Mo at the coincidence interface of Ru(0001) with TiN(001), most stable site, one solute atom per 1.01 nm², matched at 16:11 surface cells, rotated by 4.3°, TiN strained by 3.1% and -0.2% by DFT (r2SCAN) (remark: an idealized interface, with no sites tried inside the TiN) => d_min(Mo-Ru) at the Mo solute 2.65 Å, Bader charge of solute Mo 0.86 e, m_Hirshfeld of the Mo solute 0.00 Bohr magnetons, Voronoi volume of the Mo solute 14.0 Å3